DFT results

Calculations on MgCdHg2Se4 in R3m (R3m order with 10% unlike pairs) with DFT (r2SCAN) yield a ΔE relative to the R3m ordered structure (20% unlike pairs) of -0.933 meV per atom.
Calculations on rhombohedral ordered PbS0.25Se0.5Te0.25 in R3m (R3m site ordering, fraction of unlike pairs = 10%) with DFT-LDA (remark: doubtful: it includes the strain energy of another functional's geometry) yield a ΔE relative to the R3m ordered structure (20% unlike pairs) of 0.878 meV per atom.
Calculations on rhombohedral ordered Sc0.2In0.4Al0.4N in R3m (R3m site ordering, fraction of unlike pairs = 10%) with DFT (r2SCAN) yield a ΔE relative to the R3m ordered structure (20% unlike pairs) of -3.428 meV per atom.
With MACE-MPA-0 (machine-learned potential), we obtain for rhombohedral Al5N2PAs2 in R3m (R3m site ordering, fraction of unlike pairs = 30%) a ΔE relative to the R3m ordered structure (20% unlike pairs) of -7.085 meV per atom.
Calculations on rhombohedral MgBe2Zn2S5 in R3m (R3m site ordering, fraction of unlike pairs = 10%) with DFT (r2SCAN) yield a ΔE relative to the R3m ordered structure (20% unlike pairs) of -3.565 meV per atom.
Calculations on rhombohedral ordered WS1.5Se0.5 in R3m (R3m site ordering, fraction of unlike pairs = 5%) with HSE06+D3(BJ) (remark: doubtful: it includes the strain energy of another functional's geometry) yield a ΔE relative to the R3m ordered structure (20% unlike pairs) of 0.103 meV per atom.
With optPBE-vdW, we obtain for rhombohedral MgCd2Sn2Se5 in R-3m (R-3m site ordering, fraction of unlike pairs = 20%) (remark: doubtful: it includes the strain energy of another functional's geometry) a ΔE relative to the R3m ordered structure (20% unlike pairs) of 0.051 meV per atom.
With OFR2, we obtain for rhombohedral TaNb2WC4 in R-3m (R-3m site ordering, fraction of unlike pairs = 20%) (remark: doubtful: it includes the strain energy of another functional's geometry) a ΔE relative to the R3m ordered structure (20% unlike pairs) of 2.368 meV per atom.